Simulation summary

At the PBE level, Zn3SSe2 in I-4m2 shows a VRH shear modulus G of 28.91 GPa, an E_VRH of 74.86 GPa, a c11 of 106.7 GPa, a c12 of 27.43 GPa and a c13 of 48.73 GPa. According to PET-OMat-S (machine-learned potential), Sr₂TiFeO₆ in P4/mmm, No. 123 has a VRH shear modulus G of 86.48 GPa, an E_VRH of 214.7 GPa, a c11 of 260.8 GPa, a c12 of 61.85 GPa, a c13 of 82.49 GPa and a c33 of 272.8 GPa. At the MACE-MPA-0 (machine-learned potential) level, InGaB₂N₄ in Pm, No. 6 shows a VRH shear modulus G of 52.78 GPa, an E_VRH of 140.5 GPa, a Poisson's ratio (Hill) of 0.331, a vL (polycrystal) of 6.474 km/s, an isotropic aggregate VS of 3.255 km/s and a θD from elastic constants of 489.8 K. At the PET-MAD-S 1.6 (machine-learned potential) level, GaAl₂NAs₂ in P3m1, No. 156 shows a VRH shear modulus G of 41.82 GPa, an E_VRH of 108.6 GPa, a c11 of 135.9 GPa, a c12 of 67.16 GPa, a c13 of 50.55 GPa and a c33 of 207.9 GPa.